CsOH in P4mm by r2SCAN+rVV10 → ΔH_f -1.42 eV atom⁻¹ [lab value: CsOH (Cmcm): formation enthalpy -417.2 kJ/mol (298 K)]
B2 TmTl by DFT (PBE) → ΔH_f -0.29 eV atom⁻¹
LiSc2Mg2Ti2C in R-3m by DFT (PBEsol) → calculated density 2.83 g/cm3, total DOS at the Fermi energy 1.14 per eV per atom
GdNiSn in Pnma by DFT (PBE) → ΔH_f -0.66 eV atom⁻¹
AcCdTl in P63mc by DFT (PBE) → average volume per atom 31.4 Å³/atom
LuScF6 in Fm-3m by r2SCAN0 → calculated lowest direct bandgap 10.77 eV, calculated density 3.92 g/cm3, E_hull (compound itself excluded from the hull) 37 meV per atom
chalcopyrite AgGaS2 in I-42d by DD-r2SCANH with spin-orbit coupling → calculated band gap E_g 2.65 eV [lab value: band gap 2.76 eV (298 K)]
NbVF8 in Cmmm by r2SCAN+U → ΔH_f -3.19 eV atom⁻¹